Calculated properties

Crystal	Symmetry	Functional	Mean distance from the Au site to its 5 nearest neighbours [Å]
Sr2Au2InGa5	C2	r²SCAN	2.661